{"compound": "Hf2P3I3", "space_group": "Pm, No. 6", "system": "+2% (001) biaxial strain", "method": "rev-vdW-DF2", "V/N [A^3/atom]": 31.1}
{"compound": "Co2LaGe2", "space_group": "I4/mmm, No. 139", "method": "DFT (PBE)", "V/N [A^3/atom]": 17.3}
{"compound": "Cu2TlSe2", "space_group": "I4/mmm", "method": "DFT (PBEsol)", "V/N [A^3/atom]": 20.0}
{"compound": "Ni7Co2Mn3", "space_group": "P2/m, No. 10", "system": "+1.6% (001) biaxial strain", "method": "MACE-MPA-0 (machine-learned potential)", "V/N [A^3/atom]": 11.7}